First-principles data

compound	space group	system	functional	electronic DOS in a window of about ±0.4 eV centered on the Fermi energy [states/eV per atom]
MgZr2Al	P4/mmm	neutral Al-on-Mg antisite, 36-atom cell	r2SCAN meta-GGA	0.716
Hf4TaSSe9	P1	-	rVV10	0.280